HSE06 hybrid DFT predicts that MgSiN2 (Cm) has a calculated band gap of 3.78 eV. Experimentally, MgSiN2 (Pna21) has a band gap of 5.6 eV (X-ray emission and absorption).